First-principles data

rVV10 run on Pb5SnO6 (Pm), sheet, 1 layer finished: avg. NN distance rNN = 2.301 Å, vertical distance between the top and bottom atoms = 2.474 Å, lattice parameter a = 4.177 Å, b-axis length = 11.51 Å
PBE+D3(BJ) run on trigonal In₂SeS (P3m1, trigonal), 2D form, 3 layers finished: avg. NN distance rNN = 2.598 Å, vertical distance between the top and bottom atoms = 21.61 Å, average spacing between neighboring layers = 8.165 Å
DFT (PBEsol) run on monoclinic Pt₂GeSi (010) (P2₁/m, monoclinic), 5.5 Å film finished: avg. NN distance rNN = 2.404 Å, z_max − z_min of the slab's atomic positions = 3.837 Å, shortest interatomic distance d_min = 2.356 Å
DFT (PBEsol) run on orthorhombic Ta₂NbC₃ (001) (Immm, orthorhombic), 14.1 Å film finished: avg. NN distance rNN = 2.175 Å, z_max − z_min of the slab's atomic positions = 12.62 Å, shortest interatomic distance d_min = 2.080 Å
DFT (PBEsol) run on MnP-type PdGe (001), 12.4 Å film finished: avg. NN distance rNN = 2.488 Å, z_max − z_min of the slab's atomic positions = 11.41 Å, shortest interatomic distance d_min = 2.468 Å
DFT-LDA run on TiTaNbC3 (P3m1), (11-20) surface, 9.3 Å film finished: avg. NN distance rNN = 2.112 Å, z_max − z_min of the slab's atomic positions = 7.779 Å, shortest interatomic distance d_min = 2.018 Å
DFT (PBEsol) run on rhombohedral NiFe (112̄0) (R3̄m, rhombohedral), 3.7 Å film finished: avg. NN distance rNN = 2.359 Å, z_max − z_min of the slab's atomic positions = 2.350 Å, shortest interatomic distance d_min = 2.290 Å
DFT (r2SCAN) run on rhombohedral In₂GaAl₂As₅ (112̄0) (R3m, rhombohedral), 6.2 Å film finished: avg. NN distance rNN = 2.494 Å, z_max − z_min of the slab's atomic positions = 4.891 Å, shortest interatomic distance d_min = 2.416 Å
DFT (PBEsol) run on AlBN₂, (112̄0) slab, about 7 Å thick (on the ordered crystal's own axes), with Ga for the outermost Al finished: avg. NN distance rNN = 1.593 Å, vertical distance between the top and bottom atoms = 6.007 Å, nearest-neighbour separation between a substitutional atom and the host film = 1.841 Å
DFT (PBEsol) run on rock salt MgS (110), 3.7 Å film finished: avg. NN distance rNN = 2.383 Å, z_max − z_min of the slab's atomic positions = 2.121 Å, shortest interatomic distance d_min = 2.383 Å
DFT (PBE) run on tetragonal LaScTe (100) (P4/nmm, tetragonal), 4.4 Å film finished: avg. NN distance rNN = 3.127 Å, z_max − z_min of the slab's atomic positions = 2.574 Å, shortest interatomic distance d_min = 3.041 Å
DFT (PBEsol) run on MnP-type NiGe (001), 8.6 Å film finished: avg. NN distance rNN = 2.331 Å, z_max − z_min of the slab's atomic positions = 7.487 Å, shortest interatomic distance d_min = 2.320 Å